DFT results

Within v2-sregTM, YLuSb [P4/nmm] (on the lattice of YScSb) is found to have an electronic density of states near the Fermi level (within about 0.2 eV) of 0.703 states/eV per atom.

Hf2PtNiSi4 [No. 6] ((001) biaxial strain, ε_∥ = +1.5%, ε_⊥ = 0) was studied in GGA-PBEsol, where its electronic density of states near the Fermi level (within about 0.2 eV) equals 0.307 states/eV per atom, its strain energy E_s equals 7.817 meV per atom and its direction-averaged in-plane stress σ_ip (positive for tension) equals 5.460 GPa.